formula; space group; system; theory; remark; result
indium gallium zinc oxide (InGaZnO4); -; PKA on the O sublattice, layered Ga/Zn-ordered structure (b < a < c), PKA bonded to 1 Ga and 3 In, 182-atom supercell at 0 K, recoil along [1 -0.25 -0.31], 65° from aiming at a bonded neighbour, passing 0.7 Å from the O atom 4.5 Å ahead; r2SCAN molecular dynamics; may be off, as a trajectory didn't conserve energy well; largest single-atom E_kin excluding the struck atom, following a recoil of 13.1 eV 0.8 eV
indium(III) phosphide (InP); F-43m; PKA on the P sublattice, PKA bonded to 4 In, 144-atom supercell, T = 0 K, recoil about 3° off [100] and 52° from the direction to a bonded neighbor, impact parameter 1.9 Å with the In atom 4.5 Å ahead; r2SCAN molecular dynamics; -; "largest single-atom E_kin excluding the struck atom, following a recoil of 6.91 eV 0.8 eV; largest single-atom E_kin excluding the struck atom, following a recoil of 8.29 eV 1.0 eV; largest single-atom E_kin excluding the struck atom, following a recoil of 9.95 eV 1.5 eV; largest single-atom E_kin excluding the struck atom, following a recoil of 10.9 eV 0.7 eV; largest single-atom E_kin excluding the struck atom, following a recoil of 11.9 eV 0.7 eV"
hafnium dioxide (HfO2); -; PKA on the O sublattice, monoclinic baddeleyite, a < b < c, β = 99°, bonded to 4 Hf, 192-atom supercell at 0 K, recoil along [1 0.58 -0.25], 31° from pointing at a bonded neighbour, impact parameter 1.0 Å to the O atom 2.8 Å ahead; r2SCAN molecular dynamics; -; largest single-atom E_kin excluding the struck atom, following a recoil of 35.7 eV 2.4 eV